Computed values

We ran SevenNet-0 (machine-learned potential) on a (010)-oriented YInSe$_{3}$ surface (P2$_{1}$/m) (6.2 Å thick layer) and found that its surface energy per unit area is 0.45 J/m².

When the (100) surface of HfNi2Cu (I4/mmm) (5.6 Å film) is calculated with HISS+SOC (remark: doubtful: it includes the strain energy of another functional's geometry), the surface energy per unit area is 2.29 J/m².